Simulation summary

GdBrCl2 [Cmcm] by r2SCAN+rVV10 (remark: the magnetic order is undecided) -> highest magnetic moment on any atom 6.98 μB, saturation magnetization 0.80 T, energy advantage of parallel spin alignment over the best alternative arrangement 0.0 meV per magnetic atom
K2Li6Pd [R-3m] by r2SCAN -> formation energy per atom -0.06 eV per atom
FePdSb [P4/nmm] by r2SCAN -> net spin moment 0.97 Bohr magnetons per atom
SrAuSi [P2_13] by r2SCAN -> net spin moment 0.00 Bohr magnetons per atom
Al deposited on −2%-strained Al(100) at 320 K and 2 ML/s by PBE -> on-terrace diffusion activation energy E_a 0.508 eV, step-down barrier E_down 0.563 eV
Lu2HfO5 [Imm2] by r2SCAN, of the electrons alone, at long wavelengths -> index of refraction 2.017, optical birefringence 0.009
KLaSnO4 [P-42_1m], (001) surface plane by r2SCAN -> E_vac − E_VBM 4.09 eV
Pd/Rh/Ir(111) at −2% strain by RPBE with the computational hydrogen electrode -> oxygen reduction reaction (ORR) overpotential 0.509 V
SrZrF6 [Cmme] by a learned potential, on slabs that it relaxed and DFT didn't -> area-weighted surface energy of the Wulff shape (MLIP-relaxed slabs, no DFT relaxation) 0.55 J m-2, area fraction of the dominant facet family in the Wulff shape (MLIP-relaxed slabs, no DFT relaxation) 33 %, equilibrium morphology flatness from MLFF-optimised slabs without DFT re-optimisation 1.39, Wulff shape elongation (MLIP-relaxed slabs, no DFT relaxation) 1.06, sphericity of the equilibrium crystal shape from slabs relaxed with a machine-learning potential rather than DFT 0.92
CuAuI2 [Cmme] by r2SCAN+rVV10 -> atomic volume 29.0 Å^3/atom
LaNi2Ga3 [P6/mmm] by r2SCAN -> net spin moment 0.00 Bohr magnetons per atom
ZnTh2N2 [I4/mmm] by r2SCAN -> net spin moment 0.00 Bohr magnetons per atom
Y2Tc [I4/mcm], (101) surface plane by PBE -> work function Φ 3.11 eV
FeCo2Sn3 [Cmmm] by r2SCAN -> atomic volume 17.5 Å^3/atom
vacancy-ordered double perovskite K2HfCl6 by r2SCAN+rVV10 -> atomic volume 26.9 Å^3/atom
orthorhombic HgO by r2SCAN+rVV10 -> theoretical E_g 1.50 eV [lab value: band gap = 1.9 eV (montroydite)]
KSnCl3 [Pnma] by r2SCAN+rVV10 -> depth of the hole polaron level 2.54 eV, self-trapped hole (STH) binding energy 1.12 eV
CdAlCl4 [P-1], (001) surface plane by DD-RSH-CAM, with the vacuum from r2SCAN+rVV10 -> ionization energy (IE) calculated with the DD-RSH-CAM hybrid functional 7.50 eV, electron affinity (EA) from the DD-RSH-CAM hybrid functional 2.24 eV
Ni3Ga4Ge3 [Im-3m] by r2SCAN -> atomic volume 14.9 Å^3/atom
20-µm-thick diamond-cubic carbon drift layer doped at 2×10¹⁵ cm⁻³ by Band-to-band tunnelling model with HSE06 gap and PBE momentum matrix elements (remark: an upper limit) -> log10(J_tunnel) at V_BR -20 A/cm²
K2NaP [P6_3/mmc], (11-20) surface plane, atoms: as cut by r2SCAN+rVV10 -> semilocal IP 3.62 eV, EA (semi-local DFT) 2.81 eV
VFeAs2 [Pmn2_1] by r2SCAN -> density 7.15 g/cc, cohesive energy (E_coh) 4.12 eV per atom, density of states at the Fermi energy 0.246 per eV per atom
In2O3: In2O3 with 2 Ga, 1 O and 1 Si added, and 3 In removed, in charge state −1, structure 8ea3e4 by PBEsol -> ΔE vs. initial structure -0.16 eV
GaAlPS [P-3m1], (0001) surface by HSE06, with the vacuum from r2SCAN+rVV10 -> ionization energy I from DFT-HSE06 5.09 eV, depth of the HSE06 conduction band minimum below the vacuum level 3.31 eV